Simulation summary

We ran MS2 on a two-dimensional crystal of platinum disulphide [P-3m1] (2-layer-thick film) and found that its ionization potential is 5.71 eV.
When a thin (001)-oriented layer of strontium dihydride (approximately 14 Å thick, with F on the outermost H sites) is calculated with PBE+D3(BJ), the ionization potential is 4.13 eV.